r2SCAN meta-GGA gives Al-terminated θ-CuAl2(110) under a thin melt-quenched Al2O3 layer (layer of 49 atoms per nm², mean of 2 samples, cut with its top layer 1.35 Å above the next (Al) layer, termination variant 1, 163 Å² surface cell) (remark: not checked against measurements; a learned potential made the layer) a fraction of reflected electrons that keep their in-plane wavevector of 0.37 and a fraction of electrons reflected into another band of 0.45.
r2SCAN meta-GGA predicts that an O atom (bonded to 2 In and 2 Zn; 3.62 Å from the defect) at interstitial H (charge -1; as a hydroxyl; nearest metals Zn at 2.4 Å, Zn at 2.6 Å, Ga at 2.7 Å, In at 2.8 Å and In at 2.8 Å) in amorphous oxide with a metal composition of In:Ga:Zn = 4:2:3 (remark: such values missed their lab check; a learned potential made the glass; metals trap two of the electrons, and in HSE06 such forms are almost never as stable as charge +1) has a quadrupole coupling C_Q of ¹⁷O of -2.00 MHz and a field-gradient asymmetry η of 0.77.
rev-vdW-DF2 gives SiH* → H* + Si* on Ni-terminated δ-Ni2Si(100) (b < a < c setting) (remark: not checked against measurements; the surface itself rearranges) a reaction energy (each species adsorbed separately) of -0.02 eV.
rev-vdW-DF2 gives the reaction Co(iPr-amd)2* + O* → Co(iPr-amd)* + CH3CH(CH3)NC(CH3)(O)NCH(CH3)CH3* on Co(0001) (iPr-amd: N,N'-diisopropylacetamidinate) (remark: this method puts whole depositions too far uphill) a reaction energy (each species adsorbed separately) of 0.93 eV.
r2SCAN+rVV10 predicts that the ligand transfer F* + SiCl4 → Cl* + SiFCl3, which hands Cl to a top Hf atom (originally bonded to 5 F and 3 O; already with 2 Cl in place of as many F; already 2.8 Å from its original site) on fluorinated (-111) facet of m-HfO2 carrying 18.3 F per square nanometre (1.31 nm^2 surface supercell) (remark: other bonds change too; the starting surface has a lower form; the surface is metastable, as it has a lower form) has a length of the new Cl-Hf bond in the product of 2.34 Å.
r2SCAN+rVV10 predicts that the reaction Ru(EtCp)(dmpd) → C14H19Ru* + H* (by C-H scission; Ru(EtCp)(dmpd) = (2,4-dimethylpentadienyl)(ethylcyclopentadienyl)ruthenium) on clean (110) facet of W (simulation cell cross-section 1.13 nm²) (remark: this method missed its lab check on barriers; from a constrained structure, not a true saddle) has a transition-state energy (relative to the separated reactants) of -2.20 eV.
rev-vdW-DF2 gives HCO on Cp-precovered Mo(110) (2.3 Cp/nm²) (cell cross-section 1.75 nm^2) (remark: this method missed its lab check on clean surfaces; the clean surface's cell may differ in width) a change in adsorption energy from the clean surface (positive if weaker) of 0.10 eV.
DD-RSH-CAM predicts that the point defect Ba_Mg in MgAl2O4 spinel in Fd-3m, cubic has a distance from the Ba atom to its nearest neighbour, O (charge 0) of 2.25 Å and a displacement of the Ba atom from the lattice site (charge 0) of 0.01 Å.
r2SCAN meta-GGA gives an O atom (of a hydroxyl; neighbours Zn at 2.02 Å (which has 4 O), In at 2.13 Å (5 O), In at 2.52 Å (6 O); H at 1.014 Å; 1.01 Å from the defect) at interstitial H (charge +1; as a hydroxyl; nearest metals Zn at 2.5 Å, In at 2.5 Å, Ga at 2.6 Å, Zn at 2.7 Å and Zn at 3.0 Å) in amorphous oxide with a metal composition of In:Ga:Zn = 5:1:6 (remark: not checked against measurements; a learned potential made the glass; includes a lasting rearrangement of the glass; without the cell's charged background, about 0.2 eV higher per unit of positive charge; with the core hole its sign may differ) an initial-state O 1s binding-energy shift (relative to its element's mean in the defect-free film) of 0.68 eV and an initial-state O 1s binding-energy shift (relative to the same atom without the defect) of 1.07 eV.
B2GP-PLYP-D3(BJ)//ωB97X-D3(BJ) predicts that the gas-phase dissociative electron attachment e⁻ + Sn(OH)(acac) → Sn(acac)⁻ + OH (acac: acetylacetonato) (remark: not checked against measurements; a ground state's spin is unsure) has a thermochemical threshold energy at 0 K of 3.69 eV.
r2SCAN+rVV10 gives m-phase HfO2 (P21/c), uncompensated V_O site fraction 3.12% (sharing the in-plane lattice of the polar phase's (001) film at 0% biaxial strain, in the orientation where its own energy is lowest, Hf32O62 computational cell) (remark: not checked against measurements) an energy relative to the polar Pca21 film of -30.2 meV per formula unit.
rev-vdW-DF2 predicts that substitutional Cl at a site 2.2 Å below the Rh(111) surface has a height of Cl above the clean surface's top atoms of -1.48 Å, a displacement of Cl from the lattice site of 0.68 Å, a distance from Cl to the nearest Rh of 2.30 Å, a Bader charge of Cl of -0.28 e and a largest displacement of a host atom of 0.17 Å.
ωB97X-D3(BJ) predicts that gaseous ZrCl4(thf)⁺ (doublet, cation of: tetrachloro(tetrahydrofuran)zirconium) has a largest Cl-Zr-O angle of 148 degrees.
scalar-relativistic r2SCAN predicts that the isolated neutral Ga–W diatomic system (lowest-energy spin-unrestricted solution found) has an expectation value of S² (0.35 Å apart) of 0.76, an expectation value of S² (0.4 Å apart) of 0.76, an expectation value of S² (0.45 Å apart) of 0.76, an expectation value of S² (0.5 Å apart) of 0.76, an expectation value of S² (0.6 Å apart) of 0.76 and an expectation value of S² (0.7 Å apart) of 0.76.
rev-vdW-DF2 gives a 3-atom Ru cluster on α-cristobalite SiO2(101) with 4.9 F per nm² (unreacted with the surface) (remark: the same calculation in r2SCAN+rVV10 missed its lab check; rests on an intact structure that is metastable against reacting with the surface) an energy of the heaped or upright form less the flat-lying form of -0.27 eV.
harmonic transition-state theory on r2SCAN+rVV10//rev-vdW-DF2 gives the reaction NH3* → NH2* + H* on Ru(0001) precovered with 1.3 (Cp) per nm² (1.59 nm² cell) (remark: the same calculation in rev-vdW-DF2 missed its lab check on clean surfaces' barriers) a log10 of the forward rate constant in s⁻¹ (200 °C) of 2.0, a log10 of the forward rate constant in s⁻¹ (300 °C) of 3.9, a log10 of the forward rate constant in s⁻¹ (400 °C) of 5.2 and a log10 of the backward rate constant in s⁻¹ (300 °C, per site at unit coverages) of 0.5.
r2SCAN meta-GGA gives the bcc Mo(110) / 7 atomic planes of Ta-terminated rock-salt TaN(111) / fcc Cu(111) junction (listed from the bottom up, matched at 10:9:12 surface cells, strained by up to 3.8%, each crystal's close-packed rows turned from the last one's by 0° then 29°) (remark: this method missed its lab check; an idealized interface; a lower structure may exist) a work of adhesion (between the lower Mo and the TaN) of 6.00 J/m² and a work of adhesion (between the TaN and the upper Cu) of 3.97 J/m².
r2SCAN-D4//ωB97X-D3(BJ) predicts that the gas-phase ion-pair formation e⁻ + SnMe3(CF3) → SnMe2(CF3)⁺ + CH3⁻ + e⁻ (remark: not checked against measurements) has a thermochemical threshold energy at 0 K of 10.03 eV.
LAK on r2SCAN geometries predicts that an In atom (neighbours O at 2.09, 2.10, 2.14, 2.15 and 2.20 Å; nearest metal In at 3.23 Å; 2.67 Å from the defect) at interstitial H (charge 0; as H on metal; nearest metals Zn at 1.9 Å, In at 2.7 Å, Ga at 2.9 Å, Ga at 3.2 Å and In at 3.2 Å) in am-InGaZnO4 (remark: a learned potential made the glass; the structure isn't a minimum in HSE06; the isotropic part lacks core polarization; this form is never the stable one in HSE06) has an isotropic ¹¹⁵In hyperfine coupling of -72.3 MHz, a principal ¹¹⁵In hyperfine value (smallest in size) of -68.3 MHz, a principal ¹¹⁵In hyperfine value (middle in size) of -74.2 MHz and a principal ¹¹⁵In hyperfine value (largest in size) of -74.6 MHz.
harmonic transition-state theory on r2SCAN+rVV10//rev-vdW-DF2 predicts that CH3C(CH2)CH3(ads) → CH3C(CH2)CH2(ads) + H(ads) on Si-terminated tetragonal MoSi2(112) (remark: the same calculation in rev-vdW-DF2 missed its lab check on barriers) has a log10 of the forward rate constant in s⁻¹ (200 °C) of 6.5, a log10 of the forward rate constant in s⁻¹ (300 °C) of 7.8, a log10 of the forward rate constant in s⁻¹ (400 °C) of 8.7, a log10 of the backward rate constant in s⁻¹ (300 °C, per site at unit coverages) of 5.2 and a log10 of the reaction probability per collision from the gas (300 °C) of 0.0.
HSE06 hybrid DFT gives a single N-for-O substitution in amorphous-phase In2O3 (mean over 8 sites with 4 In around the replaced O) (remark: a learned potential made the glass; not checked against measurements, and a related check on crystals missed; a single hole may be bound too weakly) an effective correlation energy U of -0.47 eV.
PBE0-D3(BJ) gives gaseous [Hf(vinyl)4]2 a dipole moment of 1.19 D, a HOMO energy of -6.88 eV, a calculated HOMO-LUMO gap of 4.98 eV, a zero-point energy of 866.1 kJ/mol, a standard entropy at 298 K of 773 J/(mol K) and a harmonic wavenumber of the strongest infrared band of 3095 cm-1.
HSE06-D3(BJ)//r2SCAN+rVV10 predicts that the etch step (*NH)2(*O)Si(OH) + HF(g) → (*NH)(*O)SiF(OH) + *NH2 (HF breaking the Si-N back bond, with a neighbouring group of the surface as the proton's relay) on non-crystalline Si2N2O with functional groups at areal densities of 1.7 nm⁻² (NH2), 3.4 nm⁻² (OH) and 3.4 nm⁻² (NH) (attack on the 1.70 Å bond of the Si with pre-reaction bonds to O (1.62, 1.66 Å) and N (1.70, 1.73 Å), in a cell of 1.18 nm²) (remark: one patch of a glass that a learned potential made; one site of one small amorphous model; the surface is metastable, as it has a lower form) has a calculated gap of the thin slab with its surface states (before the step) of 5.19 eV, a highest occupied level of the slab (before the step, relative to vacuum) of -6.25 eV and a lowest unoccupied level of the slab (before the step, relative to vacuum) of -1.06 eV.
RPBE predicts that H at the fcc Cu Σ5 (310)[001] symmetric tilt GB (area per solute atom of 0.81 nm²) (remark: only its sign in r2SCAN was checked against measurements) has a Rice-Wang change in the work of separation per solute atom (negative if embrittling) (solute at its most stable site on either fracture surface) of -0.40 eV.
r2SCAN-D4//ωB97X-D3(BJ) gives the gas-phase dissociation Ru(CO)3(NCMe) → Ru(CO)2(NCMe) + CO (NCMe: acetonitrile) (remark: not checked against measurements) a bond dissociation energy at 0 K of 1.92 eV.
r2SCAN+rVV10 gives Si2H6 adsorbed on Si(100)-(2×1), with one H on each dimer atom (1.18 nm² cell) a change in the cell's dipole moment on adsorption (positive if its positive end points outward) of -0.02 e Å, a zero-point correction to the adsorption energy of 0.04 eV and a harmonic entropy of adsorption (250 °C, 1 bar) of -141 J/(mol K).
RPBE-D3//r2SCAN+rVV10 gives AlMe2(OiPr) adsorbed on Si0.5Ge0.5(100)-(2×1), with one H on each dimer atom (coverage 0.82 per nm², reacted: its O on 1 Si, its Al on 1 Ge, inserted into a surface bond, and in the surface 1 Ge-Si bond opened) (remark: not checked against measurements; one random arrangement of the alloy; counts from the monomer, though the vapour can be largely dimers; other products may be lower) a reactive adsorption energy from the gas (negative if exothermic) of -0.97 eV.
r2SCAN + transition-state theory with a kT/h prefactor gives an N dangling bond (backed by two Ga and one Al) near the interface of Si3N4 on the polar faces of Al0.25Ga0.75N (0.8 Å into the Al0.25Ga0.75N from interface 2, the N face, (000-1), of Al0.25Ga0.75N against Si3N4, total charge 0, reaction: N• + H2 → N-H + H) (remark: one path at one site in one model; the released atom ends up bonded, not free; more than one step, with one saddle converged; not checked against measurements) a log10 of the zero-point-corrected forward rate per second (at 125 °C) of 9.2, a log10 of the zero-point-corrected forward rate per second (at 400 °C) of 10.9, a log10 of the zero-point-corrected reverse rate per second (at 125 °C) of 4.2 and a log10 of the zero-point-corrected reverse rate per second (at 400 °C) of 8.0.
r2SCAN meta-GGA gives a Ga atom (bonded to 4 O and 1 H; to 6 O without the defect; 1.74 Å from the defect) at an O vacancy holding one H (charge -1; as H on metal; the missing O was bonded to 2 In, 1 Ga and 1 Zn; nearest metals Zn at 1.8 Å, In at 1.8 Å, Zn at 2.5 Å, In at 2.7 Å and In at 3.5 Å) in amorphous In-Ga-Zn oxide (In:Ga:Zn = 4:1:1) (remark: not checked against measurements; a learned potential made the glass; it may ionize in a larger cell; metals trap two of the electrons, and in HSE06 such forms are almost never as stable as charge +1; without the cell's charged background, about 0.2 eV higher per unit of positive charge; with the core hole its sign may differ) an initial-state Ga 1s binding-energy shift (relative to its element's mean in the defect-free film) of -0.07 eV and an initial-state Ga 1s binding-energy shift (relative to the same atom without the defect) of 0.07 eV.
RPBE on rescaled r2SCAN geometries predicts that a free-standing (001) slab, 0.5 nm thick, of TiSi in Pnma, orthorhombic (8 atomic layers thick, each surface Si/Ti-terminated and cut 1.13 Å above the underlying Si/Ti layer, T = 300 K, current in the [010] direction) (remark: not checked against measurements) has a ballistic conductance per width of 4.72 G₀/nm, a ballistic conductance per cross-sectional area of 0.726 ×10¹⁵ S/m², a ratio to the bulk's ballistic conductance per area of 2.88 and a ratio to the bulk's conductivity (at the same constant relaxation time) of 2.75.
harmonic transition-state theory on r2SCAN+rVV10//rev-vdW-DF2 gives the reaction Sc(cyclo[CCHCHCHCH])CpCl* → ScCpCl* + cyclo[CCHCHCHCH]* on Al/Sc-terminated Al3Sc(111) (remark: the same calculation in rev-vdW-DF2 missed its lab check on barriers) a log10 of the forward rate constant in s⁻¹ (200 °C) of 5.5, a log10 of the forward rate constant in s⁻¹ (300 °C) of 6.8, a log10 of the forward rate constant in s⁻¹ (400 °C) of 7.7 and a log10 of the backward rate constant in s⁻¹ (300 °C, per site at unit coverages) of 8.2.
r2SCAN+rVV10 gives the band of the bend of OH bonded to three Al (the lower in wavenumber of 2 such; one mode per cell) on amorphous Al2O3 with 7.2 OH per nm² (1.1 nm² cell) (remark: not checked against measurements; one small patch, and a learned potential made the glass) an infrared intensity (per cell, field normal to the surface) of 26 km/mol.